Calculated properties

Task: estimate the RPBE//r2SCAN+rVV10 result for the etch step (*O)Si(OH)3 + H2O(g) → *OH + Si(OH)4(g) (H2O breaking the last Si-O back bond; once the site has reacted with 2 H2O) on a-SiO2 with 4.1 surface OH sites per nm² (four-coordinate Si site, Si-O = 1.61/1.61/1.63/1.65 Å in the initial state, 1.63 Å bond dissociates, 1.45 nm² periodic cell) (remark: not checked against measurements; a better way to the gas may need less; one patch of a glass that a learned potential made; one site of one small amorphous model; the surface is metastable, as it has a lower form).
Answer: E_des of the gaseous product 0.36 eV

Task: estimate the ωB97M-V//r2SCAN+rVV10 with a CCSD(T) cluster correction result for the reaction GeH4(g) + Cl* → H* + GeH3Cl(g) (exchange with a surface group; the two bonds swap partners) at a surface Si atom on biaxially strained Cl-covered Si(001)-(2×1), ε = −1.5% (2.29 nm² slab cell) (remark: not checked against measurements; includes a rearrangement after desorption).
Answer: desorption energy of the volatile product 0.02 eV

Q: What does r2SCAN+rVV10 give for the etch step (*Ge)2(*SiH)GeH + Br(g) → (*Ge)2(*SiH)Ge• + HBr(g) (Br• taking H) on H-covered Si0.5Ge0.5(100) surface (2×1, 1 H on each dimer atom) (periodic slab with a lateral area of 1.22 nm²) (remark: not checked against measurements; one random arrangement of the alloy)?
A: The E_des of the gaseous product is 0.28 eV.

Task: estimate the ωB97M-V//r2SCAN+rVV10 result for the etch step *Hf + *OH + HF(g) → *Hf-F + H2O(g) (HF turning OH into H2O; once the site has reacted with 1 HF) on clean (001)-oriented slab of monoclinic HfO2 (lateral cell area of 1.06 nm²) (remark: not checked against measurements; a better way to the gas may need less; the surface is metastable, as it has a lower form).
Answer: energy to desorb the gaseous product 1.90 eV

Q: What does HSE06-D3(BJ)//r2SCAN+rVV10 give for the etch step (*N)2SiF2 + HF(g) + HF(g) → (*N)SiF3 + *NH + HF(g) (HF breaking the Si-N back bond, with a second HF as the proton's relay; once the site has reacted with 1 HF) on non-crystalline Si3N4 with areal densities of 4.3 fluorine atoms/nm² and 4.3 NH groups/nm² (central Si with r(Si–F) = 1.58, 1.58 Å and r(Si–N) = 1.72, 1.74 Å before reaction, scissile bond 1.72 Å, A_cell = 1.16 nm²) (remark: not checked against measurements; a better way to the gas may need less; its edge-sharing tetrahedra may be unusually reactive; one patch of a glass that a learned potential made; one site of one small amorphous model; the surface is metastable, as it has a lower form)?
A: The E_des of the gaseous product is 0.72 eV.

Task: estimate the r2SCAN+rVV10 result for the reaction O-H* + SiH3(NiPr2) → O-SiH3* + HNiPr2 (first ligand exchange) on Ge(100)-(2×1), OH + H on every dimer, non-alternating (all OH on the same side of the dimer row) (1.28 nm² slab cell) (remark: not checked against measurements; includes a rearrangement after desorption; the by-product is still bonded).
Answer: desorption energy of the volatile product -0.10 eV

Q: What does rev-vdW-DF2//r2SCAN+rVV10 give for the etch step *Ti + *OH + HCl(g) → *Ti-Cl + H2O(g) (HCl turning OH into H2O; once the site has reacted with 1 HCl) on TiO2 (rutile, P4₂/mnm, clean (110) surface) (lateral cell area of 1.15 nm²) (remark: not checked against measurements; a better way to the gas may need less; sensitive to the slab's thickness)?
A: The energy to desorb the gaseous product is 1.65 eV.